DFT results

Calculations on trigonal Ba3CrNb2O9 [P-3m1] with r²SCAN+U yield a site moments (Cr) of 2.33 μB and a site moments (Nb) of -0.20 μB. Calculations on rhombohedral Ag3CuSb3Se8 [R-3m] with r2SCAN yield a site moments (Cu) of 0.40 μB. Calculations on tetragonal CuMoSbO6 [P4_2nm] with r²SCAN+U yield a site moments (Cu) of 0.70 μB and a site moments (Mo) of -0.55 μB. Calculations on EuOsSi [P4/nmm] with r2SCAN yield a site moments (Eu) of 6.81 μB and a site moments (Os) of -0.10 μB. With r²SCAN+U, we obtain for orthorhombic Tl2UF6 [Immm] a site moments (U) of 1.68 μB. Calculations on rhombohedral YSc2S2 [R-3m] with r2SCAN yield a site moments (Sc) of 0.18 μB. With r²SCAN+rVV10, we obtain for orthorhombic RbYbInSe3 [Cmcm] a site moments (Yb) of 0.13 μB. Calculations on monoclinic Ni8Ir2Ge [C2/m] with r2SCAN yield a site moments (Ir) of 0.43 μB. Calculations on monoclinic Rb2CeSnTe4 [P2/m] with r²SCAN+rVV10 yield a site moments (Ce) of 0.86 μB and a site moments (Sn) of 0.04 μB. With r2SCAN, we obtain for GdZnGa [P63/mmc] a site moments (Gd) of 7.20 μB and a site moments (Ga) of -0.03 μB. With r2SCAN, we obtain for orthorhombic ScZrCu2 [Cmcm] a site moments (Zr) of 0.23 μB. With r²SCAN+U+rVV10, we obtain for monoclinic InCrF4 [C2/m] a site moments (Cr) of 2.39 μB. With r²SCAN+U, we obtain for triclinic SrVMoO6 [P1] a site moments (V) of 0.73 μB. With r2SCAN, we obtain for trigonal Cr3NiSb4 [P-3m1] a site moments (Ni) of 0.58 μB. Calculations on triclinic C14H38N8NiO12 [P-1] with r²SCAN+rVV10 yield a site moments (Ni) of 1.61 μB. With r2SCAN, we obtain for tetragonal ScZrFeCo [P4mm] a site moments (Sc) of -0.05 μB, a site moments (Zr) of -0.10 μB, a site moments (Fe) of 1.47 μB and a site moments (Co) of -1.29 μB.